DFT results

Task: estimate the HSE06+BSE result for tetragonal ordered Hf0.5Zr0.5O2 (space group I41/a).
Answer: refractive index n at 589 nm with electron-hole interaction 2.274

Q: What does HSE06+BSE give for orthorhombic silver aluminum sulfide (AgAlS2) (space group Pna21) (pressure: 6 GPa)?
A: The refractive index n at 589 nm with electron-hole interaction is 2.567.
In the lab, AgAlS2 (chalcopyrite, I-42d) at ambient pressure shows a refractive index of 2.3.